According to HSE06+rVV10 on r2SCAN+rVV10 geometries, one Ta atom on free-standing monolayer h-BN with a divacancy (where it lands, in a periodic sheet of 70 atoms) has a highest occupied level relative to vacuum on the atom side of -4.70 eV and an absolute LUMO level on the vacuum scale, atom side of -2.69 eV. At the HSE06+rVV10 on r2SCAN+rVV10 geometries level, one Hf atom on free-standing monolayer 1H-WSe2 with one Se vacancy in the upper face (where it lands from above, in a periodic sheet of 80 atoms) shows a highest occupied level relative to vacuum on the atom side of -5.14 eV and an absolute LUMO level on the vacuum scale, atom side of -3.27 eV. At the HSE06+rVV10 on r2SCAN+rVV10 geometries level, one Ir atom on suspended single-layer 1H-MoS<sub>2</sub> containing one Mo vacancy (adsorbed state, 80-atom supercell of the sheet) shows a highest occupied level relative to vacuum on the atom side of -5.37 eV and an absolute LUMO level on the vacuum scale, atom side of -4.59 eV. According to HSE06+rVV10 on r2SCAN+rVV10 geometries, Mo adatom on freestanding pristine 1H-MoS<sub>2</sub> monolayer, biaxially stretched by 6% (adsorbed state, 81-atom supercell of the sheet) (remark: the spin state depends on the k-mesh) has a highest occupied level relative to vacuum on the atom side of -5.31 eV and an absolute LUMO level on the vacuum scale, atom side of -4.81 eV. According to r2SCAN+rVV10, Ti adatom on a free-standing h-BN monolayer with a 21.8° 5-7 grain boundary with B-B bonds (relaxed adsorption geometry, approach from above, periodic sheet of 96 atoms) (remark: the cell has a second, opposite boundary) has a highest occupied level relative to vacuum on the atom side of -3.44 eV and an absolute LUMO level on the vacuum scale, atom side of -2.52 eV. According to r2SCAN+rVV10, Na adatom on free-standing 1H-WSe<sub>2</sub> monolayer with a WSe_3 vacancy cut from the upper face, one W removed with three of its Se neighbours (relaxed adsorption geometry, approach from above, periodic sheet of 77 atoms) has a highest occupied level relative to vacuum on the atom side of -4.54 eV and an absolute LUMO level on the vacuum scale, atom side of -4.14 eV. At the r2SCAN+rVV10 level, one Cu atom on free-standing monolayer 1H-MoS2 with a vacancy of one Mo and three of its S neighbours (cut from the upper face) (where it lands from above, in a periodic sheet of 77 atoms) shows a highest occupied level relative to vacuum on the atom side of -5.81 eV and an absolute LUMO level on the vacuum scale, atom side of -5.44 eV. At the r2SCAN+rVV10 level, one Li atom on free-standing monolayer 1T-PtSe2 with one Pt vacancy (where it lands from above, in a periodic sheet of 47 atoms) shows a highest occupied level relative to vacuum on the atom side of -4.66 eV and an absolute LUMO level on the vacuum scale, atom side of -4.26 eV. At the r2SCAN+rVV10 level, single Cr atom on freestanding 1H-MoS<sub>2</sub> monolayer with one S vacancy in the top S layer (relaxed adsorption geometry, approach from above, periodic sheet of 80 atoms) shows a highest occupied level relative to vacuum on the atom side of -5.37 eV and an absolute LUMO level on the vacuum scale, atom side of -4.79 eV. At the HSE06+rVV10 on r2SCAN+rVV10 geometries level, one Ag atom on free-standing monolayer 1H-WSe2 with two neighbouring Se vacancies in the upper face (where it lands from above, in a periodic sheet of 79 atoms) shows a highest occupied level relative to vacuum on the atom side of -4.74 eV and an absolute LUMO level on the vacuum scale, atom side of -3.96 eV. At the r2SCAN+rVV10 level, single V atom on freestanding monolayer 1H-MoS<sub>2</sub> with one Mo and three adjacent S atoms removed from the upper face (relaxed adsorption geometry, approach from above, periodic sheet of 77 atoms) shows a highest occupied level relative to vacuum on the atom side of -5.86 eV and an absolute LUMO level on the vacuum scale, atom side of -5.26 eV. According to r2SCAN+rVV10, Pd adatom on a free-standing h-BN monolayer with a 21.8° 5-7 grain boundary with N-N bonds (relaxed adsorption geometry, approach from above, periodic sheet of 96 atoms) (remark: the cell has a second, opposite boundary) has a highest occupied level relative to vacuum on the atom side of -4.73 eV and an absolute LUMO level on the vacuum scale, atom side of -2.57 eV.